[r2SCAN] SrNi2In intermetallic (Pmma): electronic DOS at the Fermi energy = 0.74 per eV per atom
[HSE06] TmAsS (Pnma) (remark: 4f levels left out): calculated band gap = 0.00 eV
[r²SCAN+rVV10] barium zinc selenide (BaZnSe2) (Pnma): splitting of the top two valence bands = 0.00 eV
[r2SCAN] YMg14Al intermetallic (Amm2): hyperbolic bandwidth = 0.00 eV, average interband contribution to Im(ε) in the 800–2500 nm range = 82
[r2SCAN] Zn3SbBr3 (Pm): r²SCAN bandgap excluding SOC = 1.10 eV
[r2SCAN] Y3CuGe2 (Pnma): Ge 4p orbital occupancy per atom = 3.4, centre of gravity of the occupied Ge 4p states with respect to the Fermi energy = -2.24 eV
[r2SCAN] strontium rhodium fluoride (Sr2RhF7) (P21/c): bulk modulus B = 67 GPa
[r2SCAN] YMg5Pd6 intermetallic (P2/m): L* value = 83, a* = -1, CIELAB yellow-blue coordinate b* = 12, CIE 1976 a,b chroma = 12